DFT results

DFT-r2SCAN run on rhombohedral SrY4S5 (R-3m) finished: formation energy per atom = -2.31 eV/atom
DFT-PBEsol run on orthorhombic Ba2MnS4 (Fmmm) (remark: not the ground state) finished: magnetization M = 0.00 μ_B/atom
MS2 run on rhombohedral Ge7Si2C (R3m) finished: density of electronic states g(E) within roughly 0.2 eV on either side of the Fermi level = 0.060 states/eV per atom
SevenNet-0 (machine-learned potential) run on rhombohedral In2Tl2Al3As7 (R3m) finished: elastic stiffness constant C44 = 16.12 GPa, ν (Hill average) = 0.339, longitudinal sound velocity v_l (polycrystalline) = 3.779 km/s, S-wave velocity of the polycrystalline material = 1.866 km/s, θ_D from the mean sound velocity = 206.2 K
PET-MAD-S 1.6 (machine-learned potential) run on trigonal HfW2Se4Te2 (P3m1) (remark: doubtful: it includes the strain energy of another functional's geometry) finished: formation energy per atom = -0.56 eV/atom
DFT-PBEsol run on tetragonal Sc4NiIn3 (P4/mmm), ferromagnetic (100) planes stacked antiferromagnetically finished: cell volume per atom = 19.9 Å³ per atom
r2SCAN+SOC run on Ir4CuAuZn6 (C2/m), Immm order finished: density of electronic states g(E) within roughly 0.4 eV on either side of the Fermi level = 0.252 states/eV per atom, relative energy vs. C2/m ordering = -3.237 meV per atom
PBEsol+D3(BJ) run on orthorhombic GaAl4PAs4 (Imm2) finished: theoretical E_g (direct) = 1.411 eV
rev-vdW-DF2 run on anorpiment (arsenic trisulfide), external pressure of 0.5 GPa finished: hole effective mass (harmonic mean over directions) = 1.186 m_e, median optical excitation energy = 4.395 eV
DFT-PBEsol run on Hf4AlC2Se (P-6m2) finished: cell volume per atom = 15.9 Å³ per atom
EAM (force field) run on tetragonal TaPd (P4/nmm), uniaxially strained by -2% along [100] finished: cell volume per atom = 17.1 Å³ per atom
HSEsol run on orthorhombic Sc3In2N5 (Immm), (100) in-plane biaxial strain of +3% finished: theoretical E_g (direct) = 1.788 eV
PBE0 run on orthorhombic YSiNO2 (Imma) finished: theoretical E_g (direct) = 4.529 eV
MACE-MPA-0 (machine-learned potential) run on rhombohedral Mg3Hg5S8 (R3m) (remark: without LO-TO splitting) finished: ω_max(Γ) = 334 cm⁻¹
DFT-r2SCAN run on Ti5Mo4Ir (P4/mmm) finished: density of electronic states g(E) within roughly 0.2 eV on either side of the Fermi level = 1.268 states/eV per atom
MS-PBEl run on Mg2ZrTiN4 (P2/m) finished: theoretical E_g (direct) = 0.846 eV